formula; space group; case; theory; remark; mean electron mass [m_e]; measured
Pb2CaO5; C2/c; -; GLLB-SC; -; 0.30; -
BaSn3O4; P-62c; -; DFT (r2SCAN); -; 0.54; -
Zn3Cd3Se5Te; P3m1; -; DFT (r2SCAN); -; 0.11; -
Be3Zn4Se3Te4; R3m; -; DFT (r2SCAN); -; 0.17; -
PbSnMgSe3; I4mm; -; DFT (r2SCAN); doubtful; 0.25; -
C7H8O2Te; P-1; at 2 GPa; HSE06+D3(BJ); -; 1.64; -
TeSe3O8; C2; -; SCAN+rVV10; -; 0.88; -
RbI; R3m; -; hybrid DFT (HSE06); -; 0.35; RbI (Fm-3m): electron mass 0.72 m_e (polaron mass, cyclotron resonance)
HfH2S2; C2/m; on the lattice of HfH2Se2; rev-vdW-DF2; doubtful; 0.71; -
Sn3P4; P-43m; +1.6% biaxial strain in the (111) plane, other dimensions held; DFT (r2SCAN); doubtful; 0.21; -
PbCa3Se4; Imma; -; TM; doubtful; 0.26; -
SiF4 (tetrafluorosilane); C2/c; -; HSE06+D3; -; 0.64; -
PN2F5; P1; -; rev-vdW-DF2; doubtful; 3.14; -
Be8CoIrAl2; P-4m2; -1% uniaxial strain along [100]; DFT (r2SCAN); -; 0.37; -
scheelite-type YVO4; I41/a; -4.5% uniaxial strain along [001], other dimensions held; TM; doubtful; 3.31; -
GaNaSTe; Ima2; at 4.5 GPa; DFT-PBEsol; -; 0.27; -
CdCaOS; P63mc; +1.5% uniaxial strain along [0001], other dimensions held; SCAN; -; 0.28; -
C6H8N2O2; P21/c; at 4 GPa; HSE06+D3(BJ); -; 2.09; -
BaSiO3; P212121; -3.6% biaxial strain in the (100) plane, other dimensions held; DFT (r2SCAN); -; 0.43; -
CaC4O4 (calcium squarate); I41/amd; -; LAK; -; 2.01; -
As2S2Se; R3m; -0.5% biaxial strain in the (0001) plane; HSE06+D3; -; 0.20; -
Hf2SnSrO6; P4/mmm; -; DFT-PBEsol; doubtful; 0.48; -
C2H6Mg; P21/c; on the lattice of C2H6Zn; r2SCAN+D3(BJ)-ATM+SOC; -; 0.54; -
ordered Al0.5Ga0.5N; P3m1; -2.4% uniaxial strain along [11-20]; hybrid DFT (HSE06); -; 0.27; -